First-principles data

When PtSi₂ [Fm3̄m, no. 225] is calculated with DFT (PBEsol), the formation energy is -0.51 eV per atom.
We ran DFT (r2SCAN) on MnNi₂ [Immm, no. 71] and found that its formation energy is -0.13 eV per atom.